[r²SCAN] hexagonal gallium(III) nitride, fluorine-hydrogen pair (F_{i}–H_{i}), total magnetization (μB): 0 for q = +2, 1 for q = +1 (remark: the same atoms are lower as another defect; it has rearranged away from the named sites; from an extrapolated curve; such values missed their lab check): Franck–Condon shift d_FC in charge state +2, from the geometry of charge state +1 = 2.47 eV, Franck–Condon shift d_FC in charge state +1, from the geometry of charge state +2 = 3.90 eV
[HISS] c-silicon, arsenic-silicon pair (As_{Si}–Si_{i}), M_tot = 1 μ_B at q = +2, M_tot = 0 μ_B at q = +1, metastable state at q = +1 (remark: one charge is never the lowest (negative U); it has rearranged away from the named sites; the pair isn't bound at some charges; such values missed their lab check): Franck–Condon shift d_FC in charge state +2, from the geometry of charge state +1 = 0.32 eV, Huang-Rhys parameter for charge state +2, from the relaxed geometry of charge state +1 = 15, effective phonon frequency ħΩ for charge state +2 in the +2/+1 configuration coordinate diagram = 21 meV, Franck–Condon shift d_FC in charge state +1, from the geometry of charge state +2 = 0.23 eV, Huang-Rhys parameter for charge state +1, from the relaxed geometry of charge state +2 = 14, effective phonon frequency ħΩ for charge state +1 in the +2/+1 configuration coordinate diagram = 16 meV
[r²SCAN] monoclinic HfO2 in P21/c, Sn on Hf's site next to Ta on Hf's site, net spin 1 μB at charge -2 and 2 μB at charge -3 (remark: the pair isn't bound at some charges; one charge would lose its carrier to a band; from an extrapolated curve; such values missed their lab check): Franck–Condon shift d_FC in charge state -3, from the geometry of charge state -2 = 0.64 eV, Huang-Rhys parameter for charge state -3, from the relaxed geometry of charge state -2 = 14
[r²SCAN] alpha-aluminium oxide, arsenic on the aluminum site (As_{Al}), total magnetization (μB): 0 for q = +2, 1 for q = +1 (remark: one charge is never the lowest (negative U); such values missed their lab check): Franck–Condon shift d_FC in charge state +2, from the geometry of charge state +1 = 1.82 eV, Huang-Rhys parameter for charge state +2, from the relaxed geometry of charge state +1 = 24, effective phonon frequency ħΩ for charge state +2 in the +2/+1 configuration coordinate diagram = 71 meV, Franck–Condon shift d_FC in charge state +1, from the geometry of charge state +2 = 2.05 eV, Huang-Rhys parameter for charge state +1, from the relaxed geometry of charge state +2 = 28, effective phonon frequency ħΩ for charge state +1 in the +2/+1 configuration coordinate diagram = 68 meV
[HISS] β-Si3N4 in P63/m, O on N's site next to a vacancy of N, on the N site with 3 Si neighbours at a mean 1.73 Å and the N site with 3 Si neighbours at a mean 1.74 Å, net spin 0 μB at charge 0 and 1 μB at charge -1, in a metastable form at charge 0 (remark: such values missed their lab check): Franck–Condon shift d_FC in charge state 0, from the geometry of charge state -1 = 1.02 eV, Huang-Rhys parameter for charge state 0, from the relaxed geometry of charge state -1 = 29, effective phonon frequency ħΩ for charge state 0 in the 0/-1 configuration coordinate diagram = 30 meV, Franck–Condon shift d_FC in charge state -1, from the geometry of charge state 0 = 1.36 eV, Huang-Rhys parameter for charge state -1, from the relaxed geometry of charge state 0 = 35, effective phonon frequency ħΩ for charge state -1 in the 0/-1 configuration coordinate diagram = 35 meV
[r²SCAN] wurtzite aluminum nitride in P63mc, No. 186, titanium-hydrogen pair (Ti_{Al}–H_{i}), M_tot = 0 μ_B at q = +2, M_tot = 1 μ_B at q = +1, metastable state at q = +2 (remark: one charge is never the lowest (negative U); the pair isn't bound at some charges; such values missed their lab check): Franck–Condon shift d_FC in charge state +2, from the geometry of charge state +1 = 0.84 eV, Huang-Rhys parameter for charge state +2, from the relaxed geometry of charge state +1 = 12, effective phonon frequency ħΩ for charge state +2 in the +2/+1 configuration coordinate diagram = 63 meV, Franck–Condon shift d_FC in charge state +1, from the geometry of charge state +2 = 0.84 eV, Huang-Rhys parameter for charge state +1, from the relaxed geometry of charge state +2 = 13, effective phonon frequency ħΩ for charge state +1 in the +2/+1 configuration coordinate diagram = 58 meV
[DD-r2SCAN] cubic diamond (carbon), substitutional zinc (Zn_{C}), total magnetization (μB): 2 for q = 0, 1 for q = -1 (remark: the spin is unsure; such values missed their lab check): Franck–Condon shift d_FC in charge state 0, from the geometry of charge state -1 = 0.17 eV, Huang-Rhys parameter for charge state 0, from the relaxed geometry of charge state -1 = 2.6, effective phonon frequency ħΩ for charge state 0 in the 0/-1 configuration coordinate diagram = 66 meV, Franck–Condon shift d_FC in charge state -1, from the geometry of charge state 0 = 0.17 eV, Huang-Rhys parameter for charge state -1, from the relaxed geometry of charge state 0 = 2.5, effective phonon frequency ħΩ for charge state -1 in the 0/-1 configuration coordinate diagram = 69 meV
[HSE] monoclinic zirconium oxide, copper on the zirconium site (Cu_{Zr}), total magnetization (μB): 1 for q = 0, 0 for q = -1 (remark: the spin is unsure; a lower electronic state was found; from an extrapolated curve; such values missed their lab check): Franck–Condon shift d_FC in charge state 0, from the geometry of charge state -1 = 1.24 eV, Huang-Rhys parameter for charge state 0, from the relaxed geometry of charge state -1 = 32
[HSE] BN in F-43m, B on N's site, net spin 1 μB at charge +1 and 2 μB at charge 0 (remark: the spin is unsure; such values missed their lab check): Franck–Condon shift d_FC in charge state +1, from the geometry of charge state 0 = 0.83 eV, Huang-Rhys parameter for charge state +1, from the relaxed geometry of charge state 0 = 9.0, effective phonon frequency ħΩ for charge state +1 in the +1/0 configuration coordinate diagram = 84 meV, Franck–Condon shift d_FC in charge state 0, from the geometry of charge state +1 = 1.30 eV, Huang-Rhys parameter for charge state 0, from the relaxed geometry of charge state +1 = 12, effective phonon frequency ħΩ for charge state 0 in the +1/0 configuration coordinate diagram = 102 meV
[r²SCAN] hexagonal lanthanum(III) oxide, silicon on the lanthanum site (Si_{La}), M_tot = 1 μ_B at q = 0, M_tot = 0 μ_B at q = -1, metastable state at q = -1 (remark: one charge is never the lowest (negative U); depends on the cell's size; such values missed their lab check): Franck–Condon shift d_FC in charge state 0, from the geometry of charge state -1 = 0.62 eV, Huang-Rhys parameter for charge state 0, from the relaxed geometry of charge state -1 = 18, effective phonon frequency ħΩ for charge state 0 in the 0/-1 configuration coordinate diagram = 24 meV, effective phonon frequency ħΩ for charge state -1 in the 0/-1 configuration coordinate diagram = 22 meV
[HSE] 4H-silicon carbide, nitrogen-vacancy pair (N_{C}–v_{C}), hexagonal and quasi-cubic C sites, net spin 0 μB at charge +3 and 1 μB at charge +2, metastable configuration at charge +2 (remark: the pair isn't bound at some charges; such values missed their lab check): Franck–Condon shift d_FC in charge state +3, from the geometry of charge state +2 = 0.63 eV, Huang-Rhys parameter for charge state +3, from the relaxed geometry of charge state +2 = 15, effective phonon frequency ħΩ for charge state +3 in the +3/+2 configuration coordinate diagram = 39 meV, Franck–Condon shift d_FC in charge state +2, from the geometry of charge state +3 = 0.57 eV, Huang-Rhys parameter for charge state +2, from the relaxed geometry of charge state +3 = 13, effective phonon frequency ħΩ for charge state +2 in the +3/+2 configuration coordinate diagram = 39 meV
[DD-r2SCAN] ordered Hf0.5Zr0.5O2 in Pc, No. 7, lanthanum-vacancy pair (La_{Zr}–v_{O}), 1Hf+2Zr-coordinated O site (mean 2.11 Å), net spin polarization 1 μB in the -2 charge state and 0 μB in the -3 charge state (remark: one charge is never the lowest (negative U); such values missed their lab check): Franck–Condon shift d_FC in charge state -2, from the geometry of charge state -3 = 0.83 eV, Huang-Rhys parameter for charge state -2, from the relaxed geometry of charge state -3 = 26, effective phonon frequency ħΩ for charge state -2 in the -2/-3 configuration coordinate diagram = 24 meV, Franck–Condon shift d_FC in charge state -3, from the geometry of charge state -2 = 0.75 eV, Huang-Rhys parameter for charge state -3, from the relaxed geometry of charge state -2 = 22, effective phonon frequency ħΩ for charge state -3 in the -2/-3 configuration coordinate diagram = 24 meV
[r²SCAN] rutile germanium oxide in P42/mnm, No. 136, rhodium on the germanium site (Rh_{Ge}), total magnetization (μB): 2 for q = +1, 1 for q = 0 (remark: such values missed their lab check): Franck–Condon shift d_FC in charge state +1, from the geometry of charge state 0 = 0.59 eV, Huang-Rhys parameter for charge state +1, from the relaxed geometry of charge state 0 = 8.0, effective phonon frequency ħΩ for charge state +1 in the +1/0 configuration coordinate diagram = 60 meV, Franck–Condon shift d_FC in charge state 0, from the geometry of charge state +1 = 0.62 eV, Huang-Rhys parameter for charge state 0, from the relaxed geometry of charge state +1 = 8.3, effective phonon frequency ħΩ for charge state 0 in the +1/0 configuration coordinate diagram = 62 meV
[r²SCAN] bixbyite indium sesquioxide, vacancy-vacancy pair (v_{In}–v_{O}), 6-coordinate In site, mean In–O bond length 2.19 Å, spin-only moments 2 μB (charge +3) and 1 μB (charge +2) (remark: the same atoms are lower as another defect; one charge would lose its carrier to a band; from an extrapolated curve; such values missed their lab check): Franck–Condon shift d_FC in charge state +3, from the geometry of charge state +2 = 0.51 eV, Huang-Rhys parameter for charge state +3, from the relaxed geometry of charge state +2 = 16